Calculated properties

With DFT (r2SCAN), we obtain for ZrTaB8 in Amm2 a net spin moment of 0.00 Bohr magnetons per atom.